Computed values

[GGA-PBE] HfV3O8 (No. 115): lowest zone-center optical phonon frequency (negative if imaginary) = -130.9 cm^-1